{"formula": "Ti₄Ga₂GeC", "sg": "P3̄m1", "xc": "SevenNet-l3i5 (machine-learned potential)", "formation energy [eV per atom]": -0.61}